- Sb on Ti's site in amorphous Ti42Si8N50, mean over sites: RPBE on r²SCAN geometries (remark: not checked against measurements; a learned potential made the glass; some hops end in hardly any well; sites were chosen for an easy hop of the host's atom) migration barrier into a neighboring Ti vacancy 0.55 eV
- Au on Ti's site in amorphous Ti35Al15N50, mean over sites: PBEsol on r²SCAN geometries (remark: not checked against measurements; a learned potential made the glass; sites were chosen for an easy hop of the host's atom) migration barrier into a neighboring Ti vacancy 0.57 eV